monoclinic IrNi2PtSi4 (Pm); DFT (PBEsol); density of states within about 0.2 eV of the Fermi level 0.279 states/eV per atom